Formula; Space group; Method; Average volume per atom [Å³/atom]
GaB2P3; Imm2; HSE06; 14
μ-Ta₆Co₇; -; r²SCAN; 13
Co₂PdCu₃Sn₂; Fmmm; GGA-PBEsol; 14
Nb2WTiO8; Cmmm; GGA-PBEsol; 11